Computed values

orthorhombic Hf5W (space group Cmmm) was studied in HISS, where its volume equals 21.6 Å³ per atom.